Calculated properties

With r2SCAN meta-GGA, we obtain for VCoSi [Pnma, #62] a ΔH_f of -0.55 eV per atom.

With r²SCAN+U, we obtain for Na2CuTiO4 [C2/m, #12] (remark: without LO-TO splitting) a top zone-centre optical mode of 633 cm^-1.

Calculations on SbS2 [P-3m1, #164] with rev-vdW-DF2 yield an average volume per atom of 23.4 Å3/atom.

With r²SCAN, for the best-conducting or the mean polarisation, we obtain for Mg2Ti5N7 [C2/m] a lowest plasmon resonance energy (max-conductivity or avg. polarization) of 1.86 eV.

With r2SCAN meta-GGA, we obtain for SrCaScInTe4 [P2/m, #10] a net spin moment of 0.00 μB per atom.

With DFT-LDA, we obtain for BaMgZnGa2N4 [P2/m] an average volume per atom of 12.7 Å3/atom.

Calculations on AgNi2PdO4 [C2/m, #12] with r2SCAN meta-GGA yield a net spin moment of 0.00 μB per atom.

Calculations on orthorhombic Bi2S3 (carriers: holes) with HSE06 hybrid DFT yield a minimum effective mass of holes over all directions at the HSE06 level of 1.15 m_e, a maximum effective mass of holes over all directions with the HSE06 hybrid functional of 1.93 m_e, a HSE06 hole DOS mass of 3.02 m_e, an assured m*_DOS,h (HSE06) of 3.01 m_e, a hole Fermi surface complexity factor (HSE06) of 3.1 and an assured HSE06 complexity factor for holes of 3.1.